Calculated properties

- NbIrCo (space group P63/mmc), pressurized to 4 GPa: PBEsol (remark: without LO-TO splitting) ω_max(Γ) 263 cm⁻¹